At the HSE06 ΔSCF on r²SCAN+rVV10 geometries level, a surface Hf atom (bonded to 6 O, and to F of the adsorbate; 1.0 Å below the adsorbate-free surface's top heavy atom; Hf-O 2.06 to 2.27 Å, Hf-adsorbate F 1.99 Å; one of 2 alike) beside reacted NF3 (split into NO (with O from the slab, on O) and 3 × F (on Hf)) on monoclinic HfO2(001) hydroxylated to 7.6 bridged OH groups/nm² (surface concentration Γ = 0.95 nm⁻²) (remark: its lab check passed, but had no case like this; its calibration, in a metal, may not carry over; other products may be lower; less sure for a transition metal in a compound) shows a Hf 4f7/2 binding energy (referenced to the vacuum level of the adsorbate-free surface, calibrated to one measured line) of 21.91 eV.